Simulation summary

Within HSE06 on r2SCAN geometries, an O atom (neighbours Ga at 1.88 Å (which has 4 O), Ga at 1.90 Å (3 O), Ga at 1.94 Å (4 O); 3.78 Å from the defect) at an O vacancy holding one H (charge 0; as H on metal; the missing O was bonded to 1 Ga and 3 Zn; nearest metals Zn at 1.8 Å, Zn at 2.0 Å, Ga at 2.2 Å, Zn at 2.5 Å and Zn at 3.2 Å) in non-crystalline In–Ga–Zn oxide with [In]:[Ga]:[Zn] = 1:3:6 (remark: a learned potential made the glass; this form is never the stable one in HSE06) is found to have a s-channel spin population in the atom's projector augmented-wave sphere of 0.017 electrons and a p-projected spin density integrated over the atomic PAW sphere of 0.072 electrons.